Q: What does r²SCAN with semicore states give for a Ga atom (bonded to 4 O at 1.83 to 1.89 Å) in a-InGaZnO<sub>4</sub> at a low density of 5.24 g/cm³ (defect-free, melt-quenched sample 2) (remark: such values missed their lab check; a learned potential made the glass)?
A: The ⁷¹Ga quadrupole coupling C_Q (eQV_zz/h) is 12.9 MHz.

Task: estimate the PBE0-D3(BJ) result for gaseous SiI3OCH3.
Answer: electric dipole moment 1.50 D, HOMO energy level -7.56 eV, computed ΔE<sub>HOMO</sub>-LUMO 5.60 eV, E<sub>ZPE</sub> 121.0 kJ/mol and S°(298 K) 437 J/(mol K)